hexagonal La2O3 in P-3m1, N on O's site next to N on O's site, charge +2, spin 1, on the O site with 6 La at a mean 2.73 Å and the O site with 4 La at a mean 2.39 Å, about Cs symmetry, nucleus: La with 6 O at 2.32 to 2.83 Å and 2 N at 2.61 to 2.93 Å, 2.93 Å from the atom with the most spin; r²SCAN on HSE06 geometries (remark: the isotropic part lacks core polarization); ¹³⁹La Fermi contact hyperfine coupling: 3.18 MHz; b(¹³⁹La) (A∥ = a_iso + 2b): 5.03 MHz